DFT results

amorphous oxide of In and Zn in the atomic ratio 1:3, H atom (neighbours Zn at 1.63 Å (which has 4 O), Zn at 1.71 Å (4 O); nearest O at 2.35 and 2.51 Å) at an O vacancy with one H 2.1 Å away (charge -1; as H on metal; the missing O was bonded to 2 In and 2 Zn; the metals nearest to the vacant site are Zn at 1.7 Å, In at 2.0 Å, Zn at 2.3 Å, In at 2.6 Å and Zn at 2.6 Å) by HSE06 on r²SCAN geometries (remark: such values missed their lab check, which had only other elements; a learned potential made the glass; it may ionize in a larger cell; metals trap two of the electrons, and in HSE06 such forms are almost never as stable as charge +1) => quadrupolar coupling C_Q(²H) 0.092 MHz, EFG tensor asymmetry 0.08
amorphous oxide of Ga and Zn in the atomic ratio 1:2, Zn atom (with a share of the trapped electrons; neighbours O at 1.92, 2.02 and 2.26 Å; nearest metal Ga at 2.38 Å; 4.93 Å from the defect) at an O vacancy holding one H (charge -1; as H on metal; the missing O was bonded to 1 Ga and 2 Zn; nearest metals Zn at 1.3 Å, Zn at 2.0 Å, Ga at 2.7 Å, Ga at 3.2 Å and Ga at 3.4 Å) by HSE06 on r²SCAN geometries (remark: such values missed their lab check; a learned potential made the glass; metals trap two of the electrons, and in HSE06 such forms are almost never as stable as charge +1) => zinc-67 quadrupolar coupling C_Q 33.9 MHz, EFG tensor asymmetry 0.89
4H-SiC(0001), with one OH on each top Si atom, ordered monolayer of the silanetriol C11H24O3Si (O-H* + R-Si(OH)3 → O-Si(OH)2R* + H2O, R = undec-10-enyl) by optB88-vdW on rev-vdW-DF2 geometries (remark: not checked against measurements; on the hexagonally stacked one of this polytype's two terraces; the silanes aren't cross-linked; a small difference, which magnifies errors) => ΔE_rxn per additional molecule for a coverage change from 3.49 to 4.07 nm⁻² (exothermic if negative) -1.8 eV, ΔE_rxn per additional molecule for a coverage change from 4.07 to 4.88 nm⁻² (exothermic if negative) 1.6 eV
interstitial H in amorphous SnO2, mean over sites by DD-PBE0 + transition-state theory with r²SCAN prefactors (remark: a learned potential made the glass; not checked against measurements) => log10 proton hopping rate [s⁻¹], lowest-Ea jump to a neighboring O, charge +1, 100 °C 5.3, log10 proton hopping rate [s⁻¹], lowest-Ea jump to a neighboring O, charge +1, 250 °C 7.4, log10 proton hopping rate [s⁻¹], lowest-Ea jump to a neighboring O, charge +1, 400 °C 8.6
clean (0001) surface of ruthenium, band of the C-H stretch of CH3 bonded to N (the lower in wavenumber of 2 such; 2 modes per cell) at the reacting site before the step NMe2* → NMe* + CH3* (earlier: NMe2 is adsorbed alone), simulation cell of 1.0 nm² by r²SCAN+rVV10 (remark: not checked against measurements) => infrared band strength per cell for out-of-plane polarisation 18 km/mol
Sb-doped InGaZnO4 (R3m, 11.1% of Zn sites substituted, 1.4×10²¹ cm⁻³), gallium and zinc occupying different crystal layers, neutral dopant superlattice, r2SCAN cell parameters of the undoped host, site symmetry m (Cs), SOC excluded by HSE06 on r²SCAN geometries (remark: this method missed its lab check; another form is close in energy, and other methods may prefer it) => calculated doping-induced change in the separation of the host-like conduction and valence band edges 0.485 eV
theta-alumina, fluorine-for-oxygen substitution next to a magnesium-for-aluminum substitution, charge +1, spin 1/2, on the O site with 3 Al at a mean 1.83 Å and the Al site with 6 O at a mean 1.93 Å, about C1 symmetry, nucleus: Al with 4 O at 1.73 to 1.83 Å, 1.83 Å from the atom with the most spin by HSE06 (remark: HSE06, which gave the structure, may spread the hole too far; the isotropic part lacks core polarization) => ²⁷Al principal hyperfine constant Aii (smallest in magnitude) -19.4 MHz, principal ²⁷Al hyperfine coupling of second-largest magnitude -23.3 MHz, largest-magnitude principal value of the ²⁷Al hyperfine tensor -23.4 MHz
W(cyclo[CCHCHCHCHCH]) adsorbed on W(110) by rev-vdW-DF2 (remark: an adsorbate's ring lies on the surface, and has nearly left its metal) => q_ads (Bader) -1.19 e, ΔΦ (after minus before adsorption) at one adsorbate per 1.14 nm² -0.83 eV, highest-frequency harmonic mode of the adsorbate 3069 cm^-1
one Cr atom on free-standing monolayer 1H-MoS2 with two S vacancies, one in each face and as close as they can be, at 2% biaxial tension, where it lands, in a periodic sheet of 79 atoms by HSE06+rVV10 on r²SCAN+rVV10 geometries => E_HOMO vs. vacuum level on the side with the atom -5.80 eV, E_LUMO − E_vac (atom side) -4.60 eV
bare β-Ga2O3(010), surface O atom (bonded to 2 Ga, and to Al of the adsorbate; 0.4 Å above the adsorbate-free surface's top heavy atom) beside reacted AlMe2Cl (split into CH3AlCl (on Ga and O) and CH3 (on Ga)), coverage 0.73 per nm² by HSE06 ΔSCF on r²SCAN+rVV10 geometries (remark: its lab check passed, but had no case like this; the surface is metastable, as it has a lower form; other products may be lower) => O 1s binding energy (referenced to the vacuum level of the adsorbate-free surface, calibrated to one measured line) 537.79 eV, oxygen 1s core-electron binding energy shift (ΔCEBE) from the same level in the substrate 1.50 eV
adsorbate-free (-111) face of monoclinic-phase HfO2, band of the antisymmetric Mo-Cl stretch of Cl bonded to Hf and Mo (mixed with the skeletal bend at Mo bonded to four Cl and two O; one mode per cell) at the reacting site after the step MoCl5 → MoCl4* + Cl*, simulation cell of 1.3 nm² by PBEsol (remark: not checked against measurements; the product may have lower forms; less sure, as it couples to atoms that were held) => infrared band strength per cell for out-of-plane polarisation 0.2 km/mol
ruthenium monosilicide [Pm-3m, No. 221], tensile axis ∥ [211], all other σij = 0 by r2SCAN (remark: past the first instability in r2SCAN) => elastic strain energy per atom under a tensile strain of 7.5% 47.9 meV atom⁻¹, elastic strain energy per atom under a tensile strain of 10% 80.5 meV atom⁻¹, elastic strain energy per atom under a tensile strain of 12.5% 117.5 meV atom⁻¹, elastic strain energy per atom under a tensile strain of 15% 156.9 meV atom⁻¹, elastic strain energy per atom under a tensile strain of 17.5% 197.4 meV atom⁻¹, elastic strain energy per atom under a tensile strain of 20% 238.0 meV atom⁻¹
amorphous phase of In-Ga-Zn-O with 2:1:3 cation stoichiometry, O atom (bonded to 2 In, 1 Ga and 1 Zn; 2.99 Å from the defect) at an O vacancy holding one H (charge +1; as H on metal; the missing O was bonded to 1 Ga and 2 Zn; nearest metals Ga at 1.8 Å, Zn at 1.9 Å, Zn at 2.1 Å, Zn at 2.9 Å and Ga at 3.3 Å) by LAK on r²SCAN geometries (remark: such values missed their lab check; a learned potential made the glass) => C_Q(¹⁷O) 3.33 MHz
dissociation of adsorbed CH3OH into CH2OH* and H* on Rh(111) bearing 1.3 hexafluoroacetylacetonate per nm², 1.57 nm² cell, hfac: hexafluoroacetylacetonate by optB88-vdW//rev-vdW-DF2 (remark: not checked against measurements) => ΔE of reaction with adsorbates at infinite separation 0.13 eV
zircon-type hafnium silicate, silicon-on-hafnium antisite defect next to a silicon-on-hafnium antisite defect, most favourable atomic arrangement for each defect charge by HSE06 (remark: not checked against measurements) => lowest principal value of the force dipole tensor at defect charge q = -2, Fermi level at the top of the valence band (positive when it dilates the crystal) 14.1 eV, intermediate principal value of the elastic dipole tensor (positive = expansive) for charge state -2, Fermi level at the VBM 15.2 eV, elastic dipole tensor, max. principal value (q = -2, EF at VBM, > 0 for expansion) 25.6 eV
HfS2/CuBiP2S6 heterostructure (monolayer on polar monolayer), √3×√3 HfS2 on the Cu side of the 1×1 polar layer, rotated 30°, polar layer strained to match and polarized toward the interface by r²SCAN+rVV10 (remark: not checked against measurements) => binding energy between the layers 17.34 meV/Å², spacing of the atomic planes bounding the van der Waals gap 3.080 angstrom, electrostatic potential jump across the slab, top minus bottom vacuum 0.311 V, Δne (polar layer → HfS2) 0.34 ×10¹² cm⁻²
excess Sn atom in non-crystalline HfO2, net charge +2, mean of the cells by r2SCAN (remark: a learned potential made the glass) => Bader charge of Sn at the transition state of migration 1.44 e, total spin moment at the transition state (TS) of the hop 0.0 μ_B, nearest-neighbor distance of Sn at the transition state of migration 2.09 angstrom, strain energy of the amorphous host at the migration saddle point 5.36 eV
amorphous oxide of In and Ga in the atomic ratio 2:1, O atom (bonded to 1 In and 2 Ga at 1.86 to 2.15 Å) (the lower in coupling of 2 such), quenched structure 4, no defects by HSE06 on r²SCAN geometries (remark: such values missed their lab check; a learned potential made the glass) => C_Q(¹⁷O) 6.02 MHz
clean (111) surface of platinum, C atom (in C6H5CoO; bonded to O and Co, and to Pt of the surface) of the adsorbed product of the step CoCp(CO)2 → Co(C5H5)(CO)* + CO*, adsorption density 0.94 nm⁻² by r²SCAN ΔSCF on r²SCAN+rVV10 geometries (remark: its lab check passed, but had no case like this; not fully relaxed in its magnetic state; the product may have lower forms) => C 1s binding energy (referenced to the Fermi level, calibrated to one measured line) 285.73 eV
amorphous phase of In-Ga-Zn-O with 10:1:1 cation stoichiometry, In atom (bonded to 6 O; 3.68 Å from the defect) at interstitial H (charge -1; as H on metal; nearest metals In at 1.7 Å, In at 2.0 Å, In at 3.1 Å, In at 3.5 Å and Ga at 3.7 Å) by HSE06 on r²SCAN geometries (remark: such values missed their lab check, which had only other elements; a learned potential made the glass; usually not the lowest form at this charge) => C_Q (e²qQ/h) of ¹¹⁵In 182 MHz
Al8SbAs7 [F-43m], Ti on Al's site, an ordered alloy, on the 16e site with 4 As neighbours at a mean 2.48 Å by r²SCAN with HSE06 band edges (remark: such peaks were too low in GaN; this method missed its lab check on levels) => emission peak energy for radiative electron capture in charge state +1 0.82 eV
zinc-blende GeSi [F-43m], Co on Si's site, ordered model, neutral, 1 unpaired electron, 1e20 defects/cm³ by PBEsol (partly with r²SCAN force constants) + T-matrix and Boltzmann transport (remark: the same calculation in r2SCAN missed its lab check; leaves out scattering by the defect's spin or reorientation; rough, as its electronic state depends on the k-points; the real, disordered material conducts heat much less well) => reduction in lattice thermal conductivity at 300 K 72 %, 300 K thermal resistivity rise due to defects 23 m K/kW
amorphous Si3N4 with 4.3 NH2 and 4.3 NH per nm², etch step (*N)2Si(OH)2 + H2O(g) + H2O(g) → (*N)Si(OH)3 + *NH + H2O(g) (H2O breaking the Si-N back bond, with a second H2O as the proton's relay; once the site has reacted with 1 H2O), at the Si that starts bonded to O at 1.65, O at 1.66, N at 1.74 and N at 1.74 Å, whose 1.74 Å bond breaks, 1.16 nm² cell by r²SCAN+rVV10 (remark: its edge-sharing tetrahedra may be unusually reactive; one patch of a glass that a learned potential made; one site of one small amorphous model; the surface is metastable, as it has a lower form) => highest occupied eigenvalue of the reacted slab, referenced to the vacuum level, with no gas-phase products present -4.54 eV, lowest unoccupied energy level of the slab relative to vacuum after the reaction step and removal of any gaseous product -0.85 eV, Δμ per cell along the outward normal (final minus initial surface, any gaseous product removed) -0.01 e Å
interstitial hydrogen in amorphous indium tungsten zinc oxide (In:W:Zn = 3:1:2), model 2 (155 atoms/cell) by DD-PBE0 (remark: a learned potential made the glass; the activation energy is too high, to judge by measurements on In-Ga-Zn oxides) => Em (long-range, from the deepest site), q = +1 1.13 eV